Simulation summary

## scandium tantalum cobalt silicide ScTaCoSi2 (C2/m), +2% biaxial strain parallel to (010)
r²SCAN results
longest distance from Sc to its first shell of neighbours: 3.445 Å
strain normal to the (010) plane: -1.875 %

## ScCrW4 intermetallic (Cm), external pressure of 6 GPa
r²SCAN results
longest distance from Sc to its first shell of neighbours: 3.216 Å
change in volume: -2.437 %

## YScO3 (Pnma)
r²SCAN results
longest distance from Sc to its first shell of neighbours: 2.130 Å

## Sc3Hf2ZrRu3Ir3 (Imm2), -0.75% biaxial strain in the (010) plane
r²SCAN results
longest distance from Sc to its first shell of neighbours: 2.812 Å
strain normal to the (010) plane: 0.639 %

## Sc2IrAgAl4 intermetallic (Amm2)
r²SCAN results
longest distance from Sc to its first shell of neighbours: 3.277 Å

## BaSc2Te4O12 (P-1), -1.2% [100] uniaxial strain
r²SCAN results
longest distance from Sc to its first shell of neighbours: 2.207 Å
mean transverse strain: 0.572 %